Relaxed structures from a DFT study of a vacancy of O in GeO2 (P42/mnm)

They can include metastable forms and reference structures, such as a clean host or a free molecule. Learned potentials proposed many of the starting structures, and made any amorphous part.

A periodic cell (Ge48O95), relaxed in HSE06:
143
Lattice="0 8.8233 8.6103 8.8233 0 -8.6103 0 8.8233 -8.6103" pbc="T T T"
O 7.47 7.469 -14.355
O 7.972 9.68 -12.917
O 7.48 7.467 -11.488
Ge 4.386 8.797 -11.475
O 5.759 10.171 -11.5
O 7.477 11.889 -11.466
O 5.295 7.988 -10.057
O 3.576 9.706 -10.057
Ge 6.588 11 -10.07
O 7.973 5.268 -10.047
Ge 6.62 6.623 -10.048
O 7.963 9.675 -10.047
O 5.263 12.374 -10.047
O 8.006 14.109 -10.01
Ge 8.812 0.023 -8.611
O 7.472 3.06 -8.611
Ge 4.434 4.401 -8.611
O 5.773 5.767 -8.611
O 3.133 7.545 -8.61
O 7.479 7.471 -8.611
Ge 4.432 8.844 -8.61
Ge 8.82 8.819 -8.61
O 5.761 10.172 -8.611
O 7.431 11.843 -8.611
Ge 8.703 13.115 -8.611
O 5.77 14.577 -8.611
Ge 2.174 6.586 -7.28
O 7.962 0.866 -7.173
Ge 6.617 2.206 -7.175
O 5.278 3.55 -7.173
O 3.565 5.24 -7.193
O 7.973 5.268 -7.174
Ge 6.62 6.623 -7.173
O 0.829 7.977 -7.193
O 5.295 7.988 -7.164
O 3.576 9.706 -7.164
O 7.963 9.675 -7.174
Ge 2.211 11.032 -7.173
Ge 6.588 11 -7.151
O 5.263 12.374 -7.174
O 8.006 14.11 -7.211
Ge 6.609 15.455 -7.18
O 1.344 5.756 -5.753
O 3.042 7.454 -5.784
O 7.477 11.889 -5.755
O 5.762 1.35 -5.738
O 3.058 3.058 -5.744
O 7.474 3.062 -5.738
Ge 4.414 4.413 -5.744
O 5.766 5.764 -5.742
O 7.48 7.467 -5.733
Ge 0.001 8.826 -5.744
Ge 4.386 8.797 -5.746
O 1.353 10.178 -5.742
O 5.759 10.171 -5.721
O 3.055 11.892 -5.733
Ge 4.41 13.235 -5.737
O 5.776 14.578 -5.749
Ge 6.622 2.21 -4.309
O 5.268 3.56 -4.307
O 3.563 5.269 -4.313
O 7.967 5.264 -4.3
Ge 2.209 6.62 -4.335
Ge 6.618 6.615 -4.304
O 0.857 7.974 -4.313
O 5.257 7.959 -4.307
O 3.547 9.668 -4.307
O 7.972 9.68 -4.304
Ge 2.204 11.029 -4.304
Ge 6.622 11.034 -4.302
O 0.852 12.379 -4.3
O 5.268 12.383 -4.304
O 3.563 14.092 -4.298
O 7.967 14.087 -4.311
Ge 2.209 15.443 -4.276
Ge 6.618 15.439 -4.307
O 5.257 16.782 -4.304
O 3.055 3.069 -2.878
Ge 0.004 4.416 -2.872
Ge 4.41 4.412 -2.874
O 1.354 5.766 -2.881
O 5.776 5.755 -2.862
O 3.057 7.469 -2.881
O 7.47 7.469 -2.866
Ge 0 8.821 -2.874
Ge 4.409 8.82 -2.877
O 1.343 10.187 -2.862
O 5.762 10.173 -2.872
O 3.058 11.881 -2.866
O 7.474 11.885 -2.873
Ge 0.014 13.249 -2.869
Ge 4.414 13.236 -2.867
O 1.344 14.579 -2.858
O 5.766 14.588 -2.869
O 3.042 16.277 -2.826
Ge 2.211 2.208 -1.438
O 0.857 3.561 -1.437
O 3.562 5.268 -1.437
Ge 2.205 6.617 -1.443
Ge 6.609 6.632 -1.431
O 0.856 7.974 -1.437
O 5.258 7.966 -1.437
O 3.555 9.669 -1.437
O 7.962 9.689 -1.438
Ge 2.22 11.02 -1.431
Ge 6.617 11.029 -1.436
O 0.875 12.418 -1.4
O 5.278 12.373 -1.438
O 3.565 14.064 -1.418
O 0.829 16.8 -1.418
Ge 2.174 15.409 -1.331
O 1.356 1.361 0
O 3.059 3.067 0
Ge 0.001 4.413 0
Ge 4.407 4.409 0
O 1.354 5.766 0
O 3.059 7.47 0
O 7.45 7.489 0
Ge 4.41 8.821 0
O 1.342 10.182 0
O 5.76 10.172 0
O 3.077 11.862 0
O 0.857 3.561 1.437
O 3.562 5.268 1.437
Ge 2.205 6.617 1.442
O 0.856 7.974 1.437
O 5.258 7.966 1.437
O 3.555 9.669 1.437
Ge 2.22 11.02 1.431
O 0.874 12.417 1.399
Ge 0.004 4.416 2.871
O 1.354 5.766 2.881
O 3.057 7.469 2.88
Ge 0 8.821 2.873
Ge 4.409 8.82 2.877
O 1.343 10.187 2.861
Ge 0.014 13.249 2.868
O 0.857 7.974 4.312
O 3.547 9.668 4.306
Ge 2.204 11.029 4.303
O 0.852 12.379 4.299
Ge 0.001 8.826 5.744
O 1.353 10.178 5.741

A periodic cell (Ge48O95, charge +2), relaxed in HSE06:
143
Lattice="0 8.8233 8.6103 8.8233 0 -8.6103 0 8.8233 -8.6103" pbc="T T T"
O 7.45 7.483 -14.336
Ge 8.822 8.829 -14.343
O 7.969 9.695 -12.913
Ge 8.819 4.407 -11.481
O 7.449 7.486 -11.481
Ge 4.591 9.003 -11.481
O 5.83 10.241 -11.481
O 7.481 11.892 -11.481
Ge 8.777 13.189 -11.481
O 7.966 5.26 -10.05
Ge 6.625 6.599 -10.052
O 5.195 7.936 -10.096
O 3.525 9.606 -10.096
O 8.015 14.112 -10.053
O 7.969 9.695 -10.048
Ge 6.649 11.06 -10.015
O 5.284 12.381 -10.048
O 7.462 3.05 -8.619
Ge 4.42 4.419 -8.598
Ge 8.815 4.402 -8.619
O 5.753 5.773 -8.615
O 3.034 7.445 -8.596
O 7.451 7.483 -8.625
Ge 0.008 8.831 -8.598
Ge 4.397 8.808 -8.614
Ge 8.822 8.829 -8.619
O 1.362 10.164 -8.615
O 5.755 10.167 -8.629
O 3.072 11.862 -8.625
O 7.472 11.884 -8.595
Ge 8.795 13.206 -8.587
O 5.779 14.586 -8.615
O 7.491 16.292 -8.609
O 7.966 0.856 -7.17
Ge 6.601 2.189 -7.19
O 5.268 3.554 -7.17
O 3.559 5.267 -7.16
O 7.954 5.254 -7.192
Ge 6.62 6.62 -7.179
O 0.856 7.97 -7.16
O 5.256 7.964 -7.183
O 3.553 9.667 -7.183
O 7.966 9.679 -7.181
Ge 2.208 11.031 -7.179
Ge 6.601 11.012 -7.161
O 5.268 12.377 -7.181
O 7.954 14.078 -7.16
Ge 6.62 15.443 -7.172
Ge 2.211 6.622 -7.105
O 7.472 3.06 -5.756
Ge 8.795 4.383 -5.764
Ge 4.42 13.242 -5.753
O 5.755 1.343 -5.722
O 3.072 3.038 -5.726
Ge 4.418 4.41 -5.732
O 1.349 5.761 -5.713
O 5.779 5.763 -5.736
O 3.065 7.476 -5.714
O 7.491 7.469 -5.742
Ge 4.414 8.826 -5.738
O 1.351 10.191 -5.736
O 5.759 10.17 -5.734
O 3.058 11.903 -5.742
O 7.462 11.873 -5.732
Ge 8.815 13.226 -5.732
O 5.753 14.597 -5.736
Ge 6.649 2.237 -4.336
O 5.284 3.557 -4.303
O 3.565 5.26 -4.299
O 8.015 5.288 -4.299
Ge 2.204 6.615 -4.287
Ge 6.62 6.63 -4.306
O 0.849 7.976 -4.299
O 5.273 7.974 -4.304
O 3.563 9.684 -4.304
O 7.985 9.657 -4.308
Ge 2.219 11.031 -4.306
Ge 6.616 11.028 -4.301
O 0.877 12.426 -4.299
O 5.246 12.396 -4.308
O 7.966 14.084 -4.301
O 3.548 14.156 -4.301
Ge 6.625 15.422 -4.299
O 5.195 16.759 -4.255
O 3.075 3.037 -2.87
Ge 4.421 4.418 -2.87
O 1.349 5.76 -2.87
O 5.786 5.763 -2.87
O 3.061 7.472 -2.87
O 7.496 7.469 -2.87
Ge 0.007 8.833 -2.87
Ge 4.414 8.825 -2.87
O 1.352 10.198 -2.87
O 5.767 10.179 -2.87
O 3.057 11.907 -2.87
O 7.467 11.878 -2.87
Ge 4.405 13.237 -2.87
O 5.761 14.574 -2.87
O 1.504 14.739 -2.87
Ge 2.204 6.615 -1.454
Ge 2.187 2.213 -1.441
O 0.849 3.554 -1.44
O 3.565 5.26 -1.441
Ge 6.62 6.63 -1.434
O 0.849 7.976 -1.441
O 5.273 7.974 -1.437
O 3.563 9.684 -1.437
O 7.985 9.657 -1.432
Ge 2.219 11.031 -1.434
Ge 6.616 11.028 -1.439
O 0.877 12.426 -1.442
O 5.246 12.396 -1.432
O 3.548 14.156 -1.44
O 0.921 16.783 -1.44
Ge 2.095 15.33 -1.27
Ge 4.418 4.41 -0.008
O 1.349 5.761 -0.027
O 3.065 7.476 -0.027
Ge 4.414 8.826 -0.003
O 1.351 10.191 -0.004
O 5.759 10.17 -0.007
O 3.058 11.903 0.002
O 1.311 14.546 0.099
O 0.843 3.542 1.419
O 3.558 5.267 1.419
Ge 2.211 6.622 1.364
O 0.856 7.97 1.419
O 5.256 7.964 1.442
O 3.553 9.667 1.442
Ge 2.208 11.031 1.438
O 0.843 12.366 1.451
O 1.311 5.722 2.77
O 3.034 7.445 2.855
Ge 0.008 8.831 2.858
Ge 4.397 8.808 2.873
O 1.362 10.164 2.874
Ge 2.095 6.506 4.14
O 0.921 7.959 4.309
Ge 2.187 11.036 4.311
O 0.849 12.377 4.309
O 3.525 9.606 4.355
Ge 0.003 8.817 5.74
O 1.339 10.172 5.74

A periodic cell (Ge48O95, charge +1, net moment 1 μB), relaxed in HSE06:
143
Lattice="0 8.8233 8.6103 8.8233 0 -8.6103 0 8.8233 -8.6103" pbc="T T T"
O 7.456 7.481 -14.341
O 7.972 5.264 -12.915
O 7.972 9.69 -12.916
O 7.458 7.483 -11.481
Ge 4.555 8.966 -11.482
O 5.814 10.225 -11.481
O 7.483 11.894 -11.481
Ge 8.808 13.219 -11.481
Ge 6.625 6.602 -10.051
O 5.215 7.943 -10.085
O 3.532 9.626 -10.085
O 7.972 5.264 -10.047
O 7.972 9.69 -10.047
Ge 6.65 11.061 -10.023
O 5.279 12.383 -10.047
O 7.977 14.091 -10.042
O 7.468 3.056 -8.614
Ge 4.416 4.413 -8.605
Ge 8.821 4.409 -8.612
O 5.759 5.769 -8.615
O 3.052 7.463 -8.603
O 7.456 7.481 -8.622
Ge 0.002 8.827 -8.605
Ge 4.399 8.81 -8.613
O 1.358 10.17 -8.615
O 5.759 10.17 -8.628
O 3.07 11.867 -8.622
O 7.475 11.886 -8.594
Ge 8.817 13.228 -8.601
O 5.767 14.589 -8.609
O 7.481 16.294 -8.611
O 7.967 0.854 -7.173
Ge 6.607 2.195 -7.184
O 5.267 3.555 -7.173
O 3.557 5.263 -7.171
O 7.969 5.266 -7.183
Ge 2.208 6.619 -7.15
Ge 6.619 6.62 -7.178
O 0.852 7.968 -7.171
O 5.263 7.969 -7.182
O 3.558 9.674 -7.182
O 7.967 9.678 -7.179
Ge 2.209 11.03 -7.178
Ge 6.607 11.018 -7.169
O 5.267 12.378 -7.179
O 7.968 14.09 -7.169
Ge 6.619 15.444 -7.174
O 7.475 3.063 -5.758
Ge 8.818 4.405 -5.751
O 5.759 1.347 -5.724
O 3.07 3.044 -5.73
Ge 4.415 4.411 -5.738
O 1.352 5.763 -5.732
O 5.767 5.766 -5.743
O 3.062 7.473 -5.732
O 7.481 7.471 -5.741
Ge 0.001 8.826 -5.738
Ge 4.412 8.823 -5.74
O 1.355 10.178 -5.743
O 5.761 10.172 -5.739
O 3.06 11.891 -5.741
O 7.468 11.879 -5.739
Ge 4.416 13.237 -5.747
Ge 8.821 13.232 -5.74
O 5.759 14.593 -5.737
Ge 6.65 2.237 -4.329
O 0.853 3.559 -4.305
O 5.279 3.559 -4.305
O 3.561 5.261 -4.304
O 7.977 5.268 -4.31
Ge 2.206 6.617 -4.299
Ge 6.618 6.62 -4.308
O 0.85 7.972 -4.304
O 5.269 7.971 -4.306
O 3.56 9.68 -4.306
O 7.973 9.671 -4.309
Ge 2.209 11.029 -4.308
Ge 6.618 11.029 -4.305
O 0.857 12.388 -4.31
O 5.26 12.384 -4.309
O 3.563 14.116 -4.292
Ge 6.625 15.425 -4.301
O 5.216 16.767 -4.267
O 3.072 3.045 -2.871
Ge 0 4.411 -2.871
Ge 4.419 4.417 -2.871
O 1.351 5.762 -2.871
O 5.771 5.764 -2.871
O 3.06 7.471 -2.871
O 7.481 7.468 -2.871
Ge 0.006 8.83 -2.871
Ge 4.413 8.824 -2.871
Ge 8.814 8.827 -2.871
O 1.353 10.182 -2.871
O 5.767 10.177 -2.871
O 3.057 11.891 -2.871
O 7.472 11.882 -2.871
Ge 4.416 13.225 -2.871
O 1.361 14.595 -2.871
O 5.773 14.572 -2.871
Ge 2.191 2.213 -1.441
O 0.853 3.559 -1.437
O 3.561 5.261 -1.438
Ge 2.206 6.617 -1.443
Ge 6.618 6.62 -1.434
O 0.85 7.972 -1.438
O 5.269 7.971 -1.436
O 3.56 9.68 -1.436
O 7.973 9.671 -1.433
Ge 2.209 11.029 -1.434
Ge 6.618 11.029 -1.437
O 0.857 12.388 -1.431
O 5.26 12.384 -1.433
O 3.563 14.117 -1.45
Ge 2.156 15.39 -1.385
O 0.883 16.797 -1.45
Ge 4.415 4.411 -0.004
O 1.352 5.763 -0.01
O 3.062 7.473 -0.01
Ge 0.001 8.826 -0.004
Ge 4.412 8.823 -0.002
O 1.355 10.178 0.001
O 5.761 10.172 -0.004
O 3.06 11.892 -0.001
O 1.342 14.576 0.025
O 0.856 3.556 1.427
O 3.557 5.263 1.429
Ge 2.208 6.619 1.409
O 0.852 7.968 1.429
O 5.264 7.969 1.439
O 3.558 9.675 1.439
Ge 2.209 11.03 1.436
O 0.855 12.379 1.441
O 1.343 5.754 2.844
O 3.052 7.463 2.86
Ge 0.002 8.827 2.863
Ge 4.399 8.81 2.871
O 1.358 10.17 2.873
Ge 2.158 6.569 4.255
O 0.882 7.974 4.318
O 3.532 9.627 4.343
Ge 2.191 11.036 4.309
O 1.338 10.184 5.739

A periodic cell (Ge48O95), relaxed in HSE06:
143
Lattice="0 8.8233 8.6103 8.8233 0 -8.6103 0 8.8233 -8.6103" pbc="T T T"
O 7.481 7.465 -14.351
O 5.268 7.977 -12.914
O 7.967 9.673 -12.914
Ge 6.618 11.029 -12.909
Ge 8.81 4.397 -11.483
O 7.48 7.459 -11.49
Ge 4.415 8.826 -11.474
O 5.766 10.177 -11.471
O 7.469 11.88 -11.47
Ge 8.819 13.23 -11.48
O 7.971 5.267 -10.052
Ge 6.62 6.617 -10.047
O 5.276 7.978 -10.044
O 3.567 9.687 -10.044
O 7.966 9.672 -10.039
Ge 6.615 11.026 -10.016
O 5.261 12.378 -10.039
O 7.971 14.09 -10.04
O 7.469 3.057 -8.622
Ge 8.819 4.407 -8.612
O 5.768 5.754 -8.618
O 3.064 7.475 -8.63
O 7.471 7.468 -8.61
Ge 4.437 8.849 -8.606
Ge 8.822 8.821 -8.607
O 5.781 10.193 -8.567
O 7.479 11.89 -8.598
Ge 4.409 13.233 -8.607
Ge 8.809 13.221 -8.609
O 5.766 14.588 -8.607
O 7.48 16.282 -8.602
O 7.967 0.849 -7.178
Ge 6.618 2.206 -7.183
O 5.261 3.555 -7.178
O 3.56 5.272 -7.178
O 7.967 5.262 -7.178
Ge 2.235 6.646 -7.2
Ge 6.612 6.615 -7.178
O 5.247 7.94 -7.187
O 0.86 7.971 -7.178
O 3.529 9.658 -7.187
O 7.994 9.669 -7.158
Ge 2.204 11.023 -7.178
O 5.258 12.405 -7.159
Ge 6.603 15.449 -7.172
Ge 6.649 11.06 -7.072
O 7.949 14.052 -7.14
O 5.765 1.352 -5.741
O 3.053 3.069 -5.741
O 7.469 3.057 -5.741
Ge 4.416 4.414 -5.741
Ge 8.822 4.41 -5.741
O 1.392 5.803 -5.741
O 5.764 5.756 -5.741
O 3.063 7.474 -5.741
O 7.468 7.462 -5.741
Ge 0.003 8.827 -5.741
Ge 4.391 8.803 -5.741
O 5.69 10.101 -5.741
O 1.345 10.175 -5.741
O 3.05 11.879 -5.741
Ge 4.389 13.245 -5.741
O 5.746 14.608 -5.741
Ge 6.65 11.061 -4.41
O 3.566 0.856 -4.304
O 5.261 3.555 -4.303
O 3.56 5.272 -4.304
O 7.967 5.262 -4.304
Ge 2.235 6.646 -4.281
Ge 6.612 6.615 -4.303
O 5.247 7.94 -4.294
O 0.86 7.971 -4.304
O 3.529 9.658 -4.294
O 7.994 9.669 -4.323
Ge 2.203 11.023 -4.303
O 0.851 12.378 -4.304
O 5.258 12.406 -4.323
O 3.546 14.096 -4.303
O 7.949 14.052 -4.341
Ge 6.603 15.449 -4.31
O 3.048 3.068 -2.879
Ge 4.414 4.411 -2.867
O 1.346 5.757 -2.885
O 5.768 5.754 -2.863
O 3.064 7.475 -2.852
O 7.471 7.468 -2.872
Ge 0 8.825 -2.867
Ge 4.438 8.849 -2.876
Ge 8.822 8.82 -2.874
O 1.343 10.179 -2.863
O 5.782 10.193 -2.915
O 3.057 11.882 -2.872
O 7.479 11.891 -2.883
Ge 4.409 13.233 -2.874
O 1.35 14.584 -2.868
O 5.766 14.588 -2.875
O 3.062 16.296 -2.869
Ge 6.615 11.026 -1.465
Ge 2.206 2.208 -1.437
O 0.856 3.559 -1.441
O 3.555 5.263 -1.434
Ge 2.201 6.613 -1.432
Ge 6.62 6.617 -1.434
O 0.852 7.966 -1.434
O 5.276 7.978 -1.437
O 3.567 9.688 -1.437
O 7.966 9.672 -1.443
Ge 2.206 11.031 -1.434
O 0.856 12.382 -1.43
O 5.26 12.377 -1.443
O 3.555 14.086 -1.437
Ge 2.201 15.436 -1.439
O 0.852 16.79 -1.437
O 1.343 1.356 -0.008
O 3.057 3.059 0.001
O 1.35 5.761 -0.003
O 3.062 7.473 -0.003
Ge 4.415 8.826 -0.007
O 1.354 10.177 0.003
O 5.766 10.177 -0.011
O 3.048 11.891 0.008
Ge 4.414 13.235 -0.004
O 1.346 14.58 0.014
O 0.851 3.555 1.433
O 3.546 5.273 1.432
Ge 2.206 6.617 1.434
O 0.862 7.957 1.432
O 5.268 7.977 1.432
O 3.566 9.68 1.432
Ge 2.215 11.014 1.439
O 0.817 12.36 1.47
O 1.351 5.762 2.87
O 3.063 7.475 2.87
Ge 0.011 8.8 2.87
Ge 4.414 8.825 2.87
O 1.373 10.157 2.87
Ge 0.12 13.354 2.87
Ge 2.206 6.617 4.306
O 0.862 7.957 4.307
Ge 2.215 11.014 4.3
O 0.817 12.36 4.269
O 1.354 10.177 5.736
Ge 0 8.825 8.606
